{"formula": "β-Si3N4(0001) with 6.0 Si-H and 6.0 NH per nm²", "case": "etch step (*N)2(*NH)SiH + HF(g) → (*N)2SiHF···*NH2 (HF adding across the Si-N back bond (to *NH)), 1.50 nm² cell", "xc": "RPBE//r2SCAN+rVV10", "remark": "r2SCAN+rVV10 missed its lab check on barriers", "E_act (adsorbed reactants → TS) [eV]": 1.16, "saddle-point energy relative to the separated-reactant asymptote [eV]": 1.03, "E_a,rev [eV]": 0.61}
{"formula": "Ge(110) surface with Cl termination", "case": "reaction PH3(g) + Cl* → PH2* + HCl(g) (exchange with a surface group; the two bonds swap partners) at a surface Ge atom, 1.36 nm² cell", "xc": "HSE06-D3(BJ)//r2SCAN+rVV10", "remark": "not checked against measurements; includes the strain of a crowded layer", "barrier height referenced to the adsorbed state [eV]": 2.05, "ΔE_TS with reactants at infinite separation as reference [eV]": 1.88, "ΔE‡_rev (adsorbed products) [eV]": 2.08, "overall energy barrier including desorption (largest rise from any state to a later one) [eV]": 2.05}
{"formula": "otherwise H-covered 3C-SiC(001)-2×1", "case": "reaction H2O(g) → OH* + H* (dissociative adsorption) at the two atoms of one dimer (bare Si and bare Si), 1.52 nm² cell", "xc": "HSE06-D3(BJ)//r2SCAN+rVV10", "remark": "r2SCAN+rVV10 missed its lab check on barriers", "barrier height referenced to the adsorbed state [eV]": 0.39, "ΔE_TS with reactants at infinite separation as reference [eV]": -0.91, "E_a,rev [eV]": 3.07}
{"formula": "SiO₂(101) (α-cristobalite, 4.9 single silanols/nm²)", "case": "reaction O-Ge(OEt)3* + Se(SiMe3)2 → O-Ge(OEt)2(Se(SiMe3))* + SiMe3(OEt) (ligand swap with a co-reactant; following O-H* + Ge(OEt)4 → O-Ge(OEt)3* + EtOH; the grafted Ge is bonded to one O of the surface), 1.63 nm² cell", "xc": "RPBE//r2SCAN+rVV10", "remark": "not checked against measurements", "E_act (adsorbed reactants → TS) [eV]": 1.74, "saddle-point energy relative to the reactant asymptote [eV]": 2.14, "ΔE‡_rev (adsorbed products → TS) [eV]": 2.23, "overall energy barrier including desorption (largest rise from any state to a subsequent one) [eV]": 2.14}
{"formula": "Si₀.₅Ge₀.₅(100)-(2×1) with its dimer atoms each bearing one Cl", "case": "etch step (*Si)GeCl3 + Cl(g) → *Si• + GeCl4(g) (Cl• breaking the last Ge-Si back bond, from the Ge side; once the site has reacted with 2 Cl2), at a site where one Ge atom starts bonded to Cl at 2.17, Cl at 2.18, Cl at 2.19, Si at 2.53 Å, 1.22 nm² cell", "xc": "HSE06-D3(BJ)//r2SCAN+rVV10", "remark": "this method missed its lab check on barriers; a lower path may exist; includes the strain of a crowded layer; one random arrangement of the alloy; semilocal DFT tends to lower or remove radicals' barriers", "E(TS) − E(adsorbed state) [eV]": 0.57, "barrier for the reverse step, starting from the adsorbed products [eV]": 4.20, "overall barrier including desorption (largest rise from any state to a later one) [eV]": 0.57}
{"formula": "clean rutile GeO₂(110) surface", "case": "etch step *OH + *OH → *O + H2O(g) (H2O forming from OH and a neighbouring OH; once the site has reacted with 2 HCl), 1.07 nm² cell", "xc": "RPBE//r2SCAN+rVV10", "remark": "not checked against measurements; sensitive to the slab's thickness; the initial surface may have a lower form", "forward barrier height ΔE‡ [eV]": 1.94, "ΔE‡_rev (adsorbed products → TS) [eV]": 0.81}
{"formula": "(2×1)-reconstructed Si(100) surface with each dimer atom capped by a single H", "case": "etch step (*Si)2SiI2 + HI(g) → (*Si)SiI3 + *SiH (HI breaking the Si-Si back bond; once the site has reacted with 1 HI), 1.18 nm² cell", "xc": "HSE06-D3(BJ)//r2SCAN+rVV10 with a ωB97M-V cluster correction", "remark": "r2SCAN+rVV10 missed its lab check on barriers", "E_act (adsorbed reactants → TS) [eV]": 1.44, "saddle-point energy relative to the separated-reactant asymptote [eV]": 1.22, "E_a,rev [eV]": 1.84, "effective barrier (largest energy rise from an earlier to a later state along the pathway) [eV]": 1.44}
{"formula": "non-crystalline Y₂Si₂O₇", "case": "reaction Si-O + NH3 → Si-NH2 + H-O of one molecule with one Si-O bond, at one 1.65 Å bond picked for a low product, with the attacked Si bonded to 4 O, and the leaving O to 1 Si and 2 Y at angles of 92° and 122° to the bond", "xc": "r2SCAN on r2SCAN+rVV10 geometries", "remark": "barely checked against measurements; a learned potential made the glass; other bonds change too; probably about 0.2 eV too low, to judge by coupled cluster on molecules; the search is unsure in glasses with a metal; includes the molecule's move from another atom, where it may react more easily", "E_TS − E(lowest state of the molecule beside the bond) [eV]": 0.87}
{"formula": "hydroxylated rutile-SnO₂(110) carrying 4.7 terminal OH nm⁻² and 4.7 bridging OH nm⁻²", "case": "reaction O-ZnMe* + H2O → O-Zn(OH)* + CH4 (co-reactant's ligand exchange; following O-H* + ZnMe2 → O-ZnMe* + CH4; the grafted Zn is bonded to one O and one OH of the surface), 1.29 nm² cell", "xc": "HSE06-D3(BJ)//r2SCAN+rVV10", "remark": "r2SCAN+rVV10 missed its lab check on barriers; sensitive to the slab's thickness", "barrier height referenced to the adsorbed state [eV]": 1.14, "ΔE_TS with reactants at infinite separation as reference [eV]": 0.29}
{"formula": "amorphous Si₂N₂O with NH₂, OH and NH surface densities of 1.7, 3.4 and 3.4 nm⁻², respectively", "case": "etch step (*N)(*O)2SiF + HF(g) + NH3(g) → (*N)(*O)SiF2 + *OH + NH3(g) (HF breaking the Si-O back bond, with NH3 as the proton's relay), at the Si that starts bonded to F at 1.59, O at 1.62, O at 1.62 and N at 1.70 Å, whose 1.62 Å bond breaks, 1.18 nm² cell", "xc": "r2SCAN+rVV10", "remark": "this method missed its lab check on barriers; a higher saddle may lie on the way; a proton is already shared or passed in the adsorbed state; its edge-sharing tetrahedra may be unusually reactive; one patch of a glass that a learned potential made; one site of one small amorphous model; the saddle covers only a later part of the step; the surface is metastable, as it has a lower form", "E_act (adsorbed reactants → TS) [eV]": 0.67, "overall energy barrier (largest increase from any state to a subsequent one, including desorption) [eV]": 1.25}
{"formula": "α-AlF₃(011̄2) decorated with a single added AlF₃ unit", "case": "ligand transfer F* + GeCl4 → Cl* + GeFCl3, which hands Cl to the added Al atom (originally bonded to 5 F), 1.92 nm² cell", "xc": "RPBE//r2SCAN+rVV10", "remark": "r2SCAN+rVV10 missed its lab check on barriers; a higher saddle may lie on the way; a lower path may exist; the barrier may be largely the molecule's release from another site", "E(TS) − E(adsorbed state) [eV]": 0.81, "saddle-point energy relative to the separated reactants [eV]": 1.16, "barrier for the reverse step, starting from the adsorbed products [eV]": 0.43}
{"formula": "clean AlN(10-10)", "case": "reaction Ga(CH3)3(g) → Ga(CH3)2* + CH3* (dissociative adsorption; Ga(CH3)2 goes to the N atom and CH3 to the Al atom) at two top atoms that face each other across a trough (bare Al and bare N), 1.23 nm² cell", "xc": "rev-vdW-DF2//r2SCAN+rVV10", "remark": "r2SCAN+rVV10 missed its lab check on barriers; a higher saddle may lie on the way; the saddle covers only a later part of the step; the saddle may be that of another motion", "forward barrier from the beginning of the reaction path [eV]": 0.05, "ΔE_TS with reactants at infinite separation as reference [eV]": -1.78}
{"formula": "fluorinated bixbyite In2O3(111), with 3.4 F per nm²", "case": "ligand transfer F* + HBr → Br* + HF, which hands Br to a top In atom (originally bonded to 3 O and 3 F), 1.78 nm² cell", "xc": "RPBE//r2SCAN+rVV10", "remark": "r2SCAN+rVV10 missed its lab check on barriers; a barrierless path may exist; the reagent may bind far more strongly at the surface's O", "E(TS) − E(adsorbed state) [eV]": 0.56}
{"formula": "otherwise clean In0.25Ga0.75N(10-10)", "case": "reaction NH3(g) + CH3* → NH2* + CH4(g) (exchange with a surface group; the molecule's H atom bonds to the surface group's C atom, and the rest of the molecule stays on the surface) at a surface Ga atom, a neighbouring N bears H, 1.39 nm² cell", "xc": "ωB97M-V//r2SCAN+rVV10", "remark": "not checked against measurements; a higher saddle may lie on the way; one random arrangement of the alloy; the barrier may be largely the molecule's release from another site; the saddle covers only a later part of the step", "barrier height referenced to the adsorbed state [eV]": 1.72, "ΔE_TS with reactants at infinite separation as reference [eV]": 0.15}
{"formula": "clean bixbyite Y₂O₃(111)", "case": "ligand transfer O* + SO2Cl2 → O-SO2Cl* + Cl*, which hands Cl to a top Y atom (originally bonded to 5 O), 1.94 nm² cell", "xc": "HSE06-D3(BJ)//r2SCAN+rVV10", "remark": "not checked against measurements; a barrierless path may exist; a higher saddle may lie on the way; the saddle covers only a later part of the step", "E(TS) − E(adsorbed state) [eV]": 0.34, "saddle-point energy relative to the separated reactants [eV]": -0.94, "overall activation energy, taken as the largest climb from any state to a later one [eV]": 0.34}
{"formula": "fluorine-terminated m-HfO₂(1̄11) with a F surface density of 18.3 nm⁻²", "case": "ligand transfer F* + Al(CH3)3 → CH3* + AlF(CH3)2, which hands CH3 to a top Hf atom (originally bonded to 5 F and 3 O; already with 1 CH3 in place of as many F), 1.31 nm² cell", "xc": "ωB97M-V//r2SCAN+rVV10", "remark": "r2SCAN+rVV10 missed its lab check on barriers; a higher saddle may lie on the way; a surface atom is also pulled from its site; the starting surface has a lower form; the surface is metastable, as it has a lower form", "E(TS) − E(adsorbed state) [eV]": 0.90, "saddle-point energy relative to the separated reactants [eV]": 0.08, "barrier for the reverse step, starting from the adsorbed products [eV]": 1.52}
{"formula": "MgCl2(10-14)", "case": "ligand transfer Cl* + SiI(CH3)3 → I* + SiCl(CH3)3, which hands I to a top Mg atom (originally bonded to 5 Cl), 1.56 nm² cell", "xc": "RPBE//r2SCAN+rVV10", "remark": "r2SCAN+rVV10 missed its lab check on barriers", "E(TS) − E(adsorbed state) [eV]": 1.37, "saddle-point energy relative to the separated reactants [eV]": 1.49, "barrier for the reverse step, starting from the adsorbed products [eV]": 0.63}
{"formula": "fluorinated α-Al2O3(0001), with 10.2 F per nm²", "case": "ligand transfer F* + AlCl(CH3)2 → CH3* + AlFCl(CH3), which hands CH3 to a top Al atom (originally bonded to 2 O and 2 F; already with 1 CH3 in place of as many F), 1.37 nm² cell", "xc": "HSE06-D3(BJ)//r2SCAN+rVV10", "remark": "r2SCAN+rVV10 missed its lab check on barriers; a higher saddle may lie on the way; a lower path may exist; the saddle may be that of another motion; the starting surface has a lower form", "E(TS) − E(adsorbed state) [eV]": 2.13, "saddle-point energy relative to the separated reactants [eV]": 0.42, "barrier for the reverse step, starting from the adsorbed products [eV]": 0.76}
{"formula": "amorphous Ta2O5", "case": "reaction Ta-O + CH3OH → Ta-OCH3 + H-O of one molecule with one Ta-O bond, at one 2.11 Å bond picked as typical, with the attacked Ta bonded to 6 O, and the leaving O to 3 Ta at angles of 104° and 127° to the bond", "xc": "rev-vdW-DF2 on r2SCAN+rVV10 geometries", "remark": "barely checked against measurements; a learned potential made the glass; other bonds change too; probably about 0.2 eV too low, to judge by coupled cluster on molecules; the search is unsure in glasses with a metal; the attacked bond doesn't fully break", "E_TS − E(lowest state of the molecule beside the bond) [eV]": 0.69}
{"formula": "otherwise bare InP(110)", "case": "reaction AsH2C(CH3)3(g) + CH3* → AsHC(CH3)3* + CH4(g) (exchange with a surface group; the molecule's H atom bonds to the surface group's C atom, and the rest of the molecule stays on the surface) at a surface In atom, a neighbouring P bears H, 1.47 nm² cell", "xc": "RPBE//r2SCAN+rVV10", "remark": "not checked against measurements", "barrier height referenced to the adsorbed state [eV]": 1.07, "ΔE_TS with reactants at infinite separation as reference [eV]": 0.97, "ΔE‡_rev (adsorbed products) [eV]": 1.52}
{"formula": "H-saturated diamond(111) with every topmost C atom capped by one H", "case": "etch step (*C)3CH + CF3(g) → (*C)3C• + CHF3(g) (CF3• taking H), 0.88 nm² cell", "xc": "rev-vdW-DF2//r2SCAN+rVV10", "remark": "r2SCAN+rVV10 missed its lab check on barriers; semilocal DFT tends to lower or remove radicals' barriers", "E_act (adsorbed reactants → TS) [eV]": 0.12, "saddle-point energy relative to the separated-reactant asymptote [eV]": -0.07, "ΔE‡_rev (adsorbed products → TS) [eV]": 0.45, "overall energy barrier (largest increase from any state to a subsequent one, including desorption) [eV]": 0.28}
{"formula": "otherwise clean InN(11-20)", "case": "reaction H2O(g) + CH3* → OH* + CH4(g) (exchange with a surface group; the molecule's H atom bonds to the surface group's C atom, and the rest of the molecule stays on the surface) at a surface In atom, a neighbouring N bears H, 1.40 nm² cell", "xc": "r2SCAN+rVV10", "remark": "not checked against measurements", "barrier height referenced to the adsorbed state [eV]": 1.22, "ΔE_TS with reactants at infinite separation as reference [eV]": -0.22}
{"formula": "biaxially strained (−3.0%) clean Si(001)-(2×1)", "case": "reaction Bi (adatom) + Si (top layer) → Bi (top layer) + Si (adatom) (an adatom's exchange into the top layer), 2.22 nm² cell", "xc": "RPBE//r2SCAN+rVV10", "remark": "not checked against measurements", "E_act [eV]": 1.32, "E_a,rev [eV]": 1.15}
{"formula": "bare β-Mo2N(001)", "case": "etch step *NH2 + *NH → *N + NH3(g) (NH3 forming from NH2 and a neighbouring NH; once the site has reacted with 3 HCl), 1.44 nm² cell", "xc": "r2SCAN+rVV10", "remark": "not checked against measurements; r2SCAN+rVV10's magnetism here may be an artefact; the initial surface may have a lower form; the surface is metastable, as it has a lower form", "E_act [eV]": 1.83}